Calculated properties

[PBEsol] CdMgSTe (Pmm2), -2.25% isotropic strain within the (100) plane (remark: doubtful: it relaxed to a cell whose proportions differ from the given one's by over 8%): energy relative to the unstrained cell = 6.580 meV/atom, mean in-plane stress, positive in tension = -1.631 GPa
[r2SCAN] CdHg₄SeTe₄ (R3m), +1.5% isotropic strain within the (112̄0) plane: energy relative to the unstrained cell = 3.016 meV/atom, mean in-plane stress, positive in tension = 0.964 GPa
[r2SCAN] ordered Ge₀.₂₅Si₀.₇₅ (P4̄m2), +2.4% [100] uniaxial strain: energy relative to the unstrained cell = 5.876 meV/atom, uniaxial stress, positive in tension = 3.818 GPa
[r2SCAN+D3(BJ)] Te2O3F2 (P-1), +2% biaxial strain in the (001) plane: energy relative to the unstrained cell = 2.407 meV/atom, mean in-plane stress, positive in tension = 1.265 GPa
[PBEsol] 4H-zinc sulfide, under uniaxial strain of +1.6% in the [0001] direction, other dimensions fixed: energy relative to the unstrained cell = 1.960 meV/atom, uniaxial stress, positive in tension = 2.274 GPa
[r2SCAN] wolframite-type scandium tantalate, +1.5% biaxial strain in (010), no Poisson relaxation: energy relative to the unstrained cell = 7.433 meV/atom, mean in-plane stress, positive in tension = 6.618 GPa
[LDA] In₃GaAsPSb₂ (Cm), -0.5% isotropic strain within the (001) plane: energy relative to the unstrained cell = 0.415 meV/atom, mean in-plane stress, positive in tension = -0.476 GPa
[PET-OMat-S (machine-learned potential)] wolframite-type magnesium molybdate (P2/c), -1.2% isotropic strain within the (001) plane: energy relative to the unstrained cell = 2.278 meV/atom, mean in-plane stress, positive in tension = -2.776 GPa
[r2SCAN+D3(BJ)] scheelite scandium vanadate, -0.75% isotropic strain within the (001) plane: energy relative to the unstrained cell = 1.362 meV/atom, mean in-plane stress, positive in tension = -2.847 GPa
[rev-vdW-DF2] r-BN (R3m), -1% uniaxial strain along [11-20]: energy relative to the unstrained cell = 2.405 meV/atom, uniaxial stress, positive in tension = -8.569 GPa
[GFN1-xTB (tight binding)] In4P3Sb (Amm2), +1.5% biaxial strain in the (100) plane, other dimensions held: energy relative to the unstrained cell = 5.297 meV/atom, mean in-plane stress, positive in tension = 1.950 GPa
[PET-OMAD-S (machine-learned potential)] AgCu₂AsTe₄ (I4̄2m), -0.8% isotropic strain within the (001) plane: energy relative to the unstrained cell = 0.555 meV/atom, mean in-plane stress, positive in tension = -0.396 GPa
[r2SCAN+D4] RbCaSbI6 (P312), +0.75% biaxial strain in the (0001) plane: energy relative to the unstrained cell = 0.342 meV/atom, mean in-plane stress, positive in tension = 0.162 GPa
[LDA] cinnabar-type cadmium telluride, under uniaxial strain of +1% in the [11̄00] direction, other dimensions fixed: energy relative to the unstrained cell = 3.388 meV/atom, uniaxial stress, positive in tension = -1.322 GPa
[r2SCAN+SOC] Li₂AlIrO₄ (P2/m), +2% isotropic strain within the (100) plane: energy relative to the unstrained cell = 9.221 meV/atom, mean in-plane stress, positive in tension = 8.046 GPa
[rigid-ion Morse (force field)] ZrGe₂O₆ (P3̄1m), shear strain of +4.5% between the [112̄0] and [0001] directions: energy relative to the unstrained cell = 11.88 meV/atom, shear stress = 8.160 GPa
[GAM] Si3Ge7 (R3m), +2% biaxial strain in the (0001) plane, other dimensions held: energy relative to the unstrained cell = 8.423 meV/atom, mean in-plane stress, positive in tension = 3.136 GPa
[PBEsol] In₂Al₅As₄P₃ (R3m), -0.5% isotropic strain within the (0001) plane: energy relative to the unstrained cell = 0.562 meV/atom, mean in-plane stress, positive in tension = -0.782 GPa
[LDA] Te₂Se (R3m), -3% isotropic strain within the (0001) plane: energy relative to the unstrained cell = 12.82 meV/atom, mean in-plane stress, positive in tension = -2.462 GPa
[GFN1-xTB (tight binding)] B₃N₂P (I4̄m2), -1.6% [110] uniaxial strain: energy relative to the unstrained cell = 2.752 meV/atom, uniaxial stress, positive in tension = -7.045 GPa
[rVV10] AsOF (Pna2₁), under uniaxial strain of +3% in the [001] direction, other dimensions fixed (remark: doubtful: it relaxed to a cell whose proportions differ from the given one's by over 8%): energy relative to the unstrained cell = 1.034 meV/atom, uniaxial stress, positive in tension = 0.687 GPa
[r2SCAN+D3(BJ)] K₂LaYO₄ (P2/m), shear strain of +2.25% between the [010] and [001] directions: energy relative to the unstrained cell = 0.945 meV/atom, shear stress = 0.788 GPa
[r2SCAN] CdInAlSe₃Te (P1), +1.2% [100] uniaxial strain: energy relative to the unstrained cell = 0.368 meV/atom, uniaxial stress, positive in tension = 0.340 GPa
[PBEsol] CsI2 (C2/m), +6.75% shear strain between [010] and [100]: energy relative to the unstrained cell = 1.771 meV/atom, shear stress = 0.163 GPa